Calculated properties

Task: estimate the HSE06 on r2SCAN+rVV10 geometries result for wurtzite Zn0.67Mg0.33O with Ti on 2.08% of the cation sites and compensating vacancies on 2.08% of the cation sites (stress-free, one quasi-random Zn30Mg16TiO48 cell, uniform polarization reversal through the layered hexagonal structure) (remark: not checked against measurements).
Answer: ferroelectric switching energy barrier 48.2 meV per formula unit

Q: What does r2SCAN+rVV10 give for the polar o-phase of HfO₂ (space group Pca2_1) doped with W at 6.25% of cation sites and charge-balanced by vacancies on 3.12% of cation sites (zero external stress, single Hf₂₉W₂O₆₄ SQS cell, lowest-lying free (unconstrained) switching path found, 32-f.u. cell) (remark: not checked against measurements)?
A: The ferroelectric switching energy barrier is 50.6 meV per formula unit.

Task: estimate the r2SCAN+rVV10 result for polar orthorhombic (Pca21) Hf₀.₅Zr₀.₅O₂ with Al on 6.25% of the cation sites and compensating vacancies on 1.56% of the O sites (ε = +2% (biaxial), (001) film, Hf₁₅Zr₁₅Al₂O₆₃ SQS supercell, uniform P reversal along the tetragonal-mediated path) (remark: not checked against measurements; the path passes a structure below both polar states; the tetragonal structure is distorted).
Answer: ferroelectric switching energy barrier 32.3 meV per formula unit

Task: estimate the DFT (r2SCAN) result for Lu-doped wurtzite AlN with Lu on 16.7% of cation sites ((0001) epitaxial film, +1% biaxial strain, alloy modeled by one Al₄₀Lu₈N₄₈ SQS, polarization reversal of 48 formula units along the lowest path found without constraints) (remark: not checked against measurements).
Answer: ferroelectric switching energy barrier 69.6 meV per formula unit